Computed values

Ni4GaAl2 (space group I4/mmm) | derived from our DFT code (r2SCAN) and from the RPA on formation and cohesion (on r2SCAN's orbitals) | discrepancy in energy of formation between the random-phase approximation and the exchange-correlation functional 0.02 eV per atom
rhombohedral Rh(NO$_2$)$_3$ (space group #148) | derived from VASP (r2SCAN) and from the RPA on formation and cohesion (on r2SCAN's orbitals) | discrepancy in energy of formation between the random-phase approximation and the exchange-correlation functional 0.14 eV per atom
Zr2(CN2)N2 (space group Immm) | derived from our DFT code (r2SCAN) and from the RPA on formation and cohesion (on r2SCAN's orbitals) | discrepancy in energy of formation between the random-phase approximation and the exchange-correlation functional 0.19 eV per atom
NbP (space group I41md) | derived from our DFT code (r2SCAN) and from the RPA on formation and cohesion (on r2SCAN's orbitals) | discrepancy in energy of formation between the random-phase approximation and the exchange-correlation functional 0.03 eV per atom